the reaction 2 NiCp2(g) + 2 SiHCl3(g) + 2 H2(g) → Ni2Si(s) + SiCl4(g) + 4 CpH(g) + 2 HCl(g)
functional: rev-vdW-DF2
remark: this method missed its lab check, putting depositions too far uphill
ΔE_el for the reaction: -1.97 eV
free energy of reaction, ΔG_r, at 200 °C and a partial pressure of 1 bar for each gas: -2.49 eV
free energy of reaction, ΔG_r, at 300 °C and a partial pressure of 1 bar for each gas: -2.65 eV
free energy of reaction, ΔG_r, at 400 °C and a partial pressure of 1 bar for each gas: -2.79 eV

reaction 3/2 RuSi(s) + SiH3Cl(g) → 3/4 Ru2Si3(s) + 1/4 SiCl4(g) + 3/2 H2(g)
functional: r2SCAN+rVV10//rev-vdW-DF2
remark: not checked against measurements
ΔE_el for the reaction: -0.55 eV
free energy of reaction, ΔG_r, at 200 °C and a partial pressure of 1 bar for each gas: -0.85 eV
free energy of reaction, ΔG_r, at 300 °C and a partial pressure of 1 bar for each gas: -0.91 eV
free energy of reaction, ΔG_r, at 400 °C and a partial pressure of 1 bar for each gas: -0.97 eV

the reaction Mo(acac)3(g) + 9 H2O2(g) → Mo(s) + 9 CO2(g) + 6 CO(g) + 39/2 H2(g), acac: acetylacetonate
functional: RPBE//rev-vdW-DF2
remark: this method missed its lab check, putting depositions too far uphill
ΔE_el for the reaction: -15.26 eV
free energy of reaction, ΔG_r, at 200 °C and a partial pressure of 1 bar for each gas: -34.41 eV
free energy of reaction, ΔG_r, at 300 °C and a partial pressure of 1 bar for each gas: -37.52 eV
free energy of reaction, ΔG_r, at 400 °C and a partial pressure of 1 bar for each gas: -40.66 eV

reaction Ru(EtCp)2(g) + 1/2 [AlCl3]2(g) + 13/2 H2(g) → RuAl(s) + 7 C2H4(g) + 3 HCl(g)
functional: r2SCAN+rVV10//rev-vdW-DF2
remark: this method missed its lab check, putting depositions too far uphill
ΔE_el for the reaction: 4.91 eV
free energy of reaction, ΔG_r, at 200 °C and a partial pressure of 1 bar for each gas: 2.87 eV
free energy of reaction, ΔG_r, at 300 °C and a partial pressure of 1 bar for each gas: 2.35 eV
free energy of reaction, ΔG_r, at 400 °C and a partial pressure of 1 bar for each gas: 1.86 eV

IrF6(g) + 3 CH3CH2I(g) → Ir(s) + 3 C2H2(g) + 6 HF(g) + 3 HI(g)
functional: RPBE//rev-vdW-DF2
remark: this method missed its lab check, putting depositions too far uphill
ΔE_el for the reaction: 3.25 eV
free energy of reaction, ΔG_r, at 200 °C and a partial pressure of 1 bar for each gas: -2.97 eV
free energy of reaction, ΔG_r, at 300 °C and a partial pressure of 1 bar for each gas: -4.10 eV
free energy of reaction, ΔG_r, at 400 °C and a partial pressure of 1 bar for each gas: -5.24 eV

the reaction 2 NiAl(s) + Al(CH3)3(g) → Ni2Al3(s) + 3/4 C(s) + 9/4 CH4(g)
functional: RPBE//rev-vdW-DF2
remark: this method missed its lab check, putting depositions too far uphill
ΔE_el for the reaction: -1.58 eV
free energy of reaction, ΔG_r, at 200 °C and a partial pressure of 1 bar for each gas: -1.86 eV
free energy of reaction, ΔG_r, at 300 °C and a partial pressure of 1 bar for each gas: -1.92 eV
free energy of reaction, ΔG_r, at 400 °C and a partial pressure of 1 bar for each gas: -1.98 eV

reaction Si3H8(g) → 3 Si(s) + 4 H2(g)
functional: RPBE//rev-vdW-DF2
remark: not checked against measurements
ΔE_el for the reaction: -0.21 eV
free energy of reaction, ΔG_r, at 200 °C and a partial pressure of 1 bar for each gas: -1.63 eV
free energy of reaction, ΔG_r, at 300 °C and a partial pressure of 1 bar for each gas: -1.89 eV
free energy of reaction, ΔG_r, at 400 °C and a partial pressure of 1 bar for each gas: -2.16 eV

reaction Ru(CH2CHCHCH2)(PhEt)(g) + 12 NH3(g) → Ru(s) + 12 HCN(g) + 20 H2(g), PhEt: ethylbenzene
functional: optB88-vdW//rev-vdW-DF2
remark: this method missed its lab check, putting depositions too far uphill
ΔE_el for the reaction: 24.14 eV
free energy of reaction, ΔG_r, at 200 °C and a partial pressure of 1 bar for each gas: 7.34 eV
free energy of reaction, ΔG_r, at 300 °C and a partial pressure of 1 bar for each gas: 4.80 eV
free energy of reaction, ΔG_r, at 400 °C and a partial pressure of 1 bar for each gas: 2.21 eV